First-principles data

Q: What does DFT (PBEsol) give for the (100) Ge2LaPd2 surface [#139] (d_slab = 6.5 Å)?
A: The mean nearest-neighbour (NN) spacing is 2.598 Å, the slab thickness d between the centres of the outermost atoms is 4.596 Å and the minimum nearest-neighbour distance is 2.423 Å.

Task: estimate the DFT (PBEsol) result for the (100) AlMnY surface [#129] (d_slab = 10.5 Å).
Answer: mean nearest-neighbour (NN) spacing 2.585 Å, slab thickness d between the centres of the outermost atoms 8.575 Å and minimum nearest-neighbour distance 2.405 Å

Task: estimate the DFT (PBE) result for the (0001) Fe3Re surface [#194] (d_slab = 8.1 Å).
Answer: mean nearest-neighbour (NN) spacing 2.464 Å, slab thickness d between the centres of the outermost atoms 6.098 Å and minimum nearest-neighbour distance 2.438 Å

Task: estimate the DFT (PBE) result for the (101) β-Sn surface (d_slab = 17.0 Å).
Answer: mean nearest-neighbour (NN) spacing 2.990 Å, slab thickness d between the centres of the outermost atoms 14.06 Å and minimum nearest-neighbour distance 2.970 Å

Task: estimate the DFT (PBEsol) result for the (111) surface of L12 MnNi3 [Pm-3m] (8.1 Å film).
Answer: mean nearest-neighbour (NN) spacing 2.451 Å, slab thickness d between the centres of the outermost atoms 6.187 Å and minimum nearest-neighbour distance 2.446 Å

Task: estimate the DFT-LDA result for the (110) surface of CsCl [Pm-3m] (11.2 Å film).
Answer: mean nearest-neighbour (NN) spacing 3.403 Å, slab thickness d between the centres of the outermost atoms 8.373 Å and minimum nearest-neighbour distance 3.398 Å

Task: estimate the PBE+D3(BJ) result for a sheet of TaSe2 [P63/mmc] (2 layers).
Answer: mean nearest-neighbour (NN) spacing 2.596 Å, thickness d from the bottommost to the topmost atom 9.726 Å and average spacing between adjacent layers 6.360 Å

Task: estimate the DFT (PBEsol) result for the (11-20) ferroelectric LiNbO3 surface (d_slab = 7.7 Å).
Answer: mean nearest-neighbour (NN) spacing 1.878 Å, slab thickness d between the centres of the outermost atoms 7.936 Å and minimum nearest-neighbour distance 1.761 Å

Task: estimate the DFT-LDA result for the (11-20) surface of HfTiC2 [R-3m] (6.3 Å film).
Answer: mean nearest-neighbour (NN) spacing 2.039 Å, slab thickness d between the centres of the outermost atoms 4.621 Å and minimum nearest-neighbour distance 1.999 Å

Q: What does DFT (PBE) give for the (11-20) surface of DyGa2 [P6/mmm] (4.3 Å film)?
A: The mean nearest-neighbour (NN) spacing is 2.745 Å, the slab thickness d between the centres of the outermost atoms is 2.330 Å and the minimum nearest-neighbour distance is 2.537 Å.

Task: estimate the DFT (PBE) result for the (001) surface of bcc Fe [Im-3m] (18.5 Å film).
Answer: mean nearest-neighbour (NN) spacing 2.447 Å, slab thickness d between the centres of the outermost atoms 17.03 Å and minimum nearest-neighbour distance 2.437 Å

Q: What does PBE+D3(BJ) give for a 2D sheet of 2H-S2Sn (5-layer-thick film)?
A: The mean nearest-neighbour (NN) spacing is 2.583 Å, the thickness d from the bottommost to the topmost atom is 26.23 Å and the average spacing between adjacent layers is 5.816 Å.

Task: estimate the DFT (PBEsol) result for the (110) MoNW surface [#109] (d_slab = 7.5 Å).
Answer: mean nearest-neighbour (NN) spacing 2.012 Å, slab thickness d between the centres of the outermost atoms 6.372 Å and minimum nearest-neighbour distance 1.901 Å

Q: What does DFT (PBE) give for AlIn2N4Sc [#65] (remark: doubtful: the cell's symmetry or starting geometry may have kept it from a lower structure)?
A: The mean nearest-neighbour (NN) spacing is 2.201 Å and the average distance from Al to its 6 nearest neighbors is 2.236 Å.

Task: estimate the rev-vdW-DF2 result for a 2D sheet of Ge2SSe3Sn2 [#6] (2-layer-thick film).
Answer: mean nearest-neighbour (NN) spacing 2.597 Å, thickness d from the bottommost to the topmost atom 19.59 Å and average spacing between adjacent layers 11.23 Å

Task: estimate the DFT (PBEsol) result for the (110) surface of Hf2ReZn [Fm-3m] (9.2 Å film).
Answer: mean nearest-neighbour (NN) spacing 2.736 Å, slab thickness d between the centres of the outermost atoms 6.900 Å and minimum nearest-neighbour distance 2.636 Å